DFT results

MgZn3O4 (I4/mmm) by DFT (PBEsol) -> ΔEf -1.72 eV atom⁻¹